When UAgGa [P63/mmc] is calculated with PBEsol, the B0 is 112 GPa.
We ran PBEsol on W5Mn [Cmmm] and found that its B0 is 289 GPa.
We ran PET-OMAD-S (machine-learned potential) on Be3Zn3Se4Te2 [P3m1] and found that its B0 is 62 GPa.
We ran MACE-MPA-0+D3(BJ) (machine-learned potential) on BaAl2HfO6 [R-3] and found that its B0 is 104 GPa.
We ran MACE-MPA-0 (machine-learned potential) on PbGe8Si3 [P3m1] and found that its B0 is 68 GPa.
We ran MACE-MPA-0 (machine-learned potential) on MnGe3Te4 [R-3m] and found that its B0 is 49 GPa.
When HfFeAs [P-62m] (lattice parameters set to NbFeAs values) is calculated with PET-OMat-S (machine-learned potential), the B0 is 206 GPa.
When Mn2FePtCo2 [P4mm] is calculated with MACE-MPA-0 (machine-learned potential), the B0 is 182 GPa.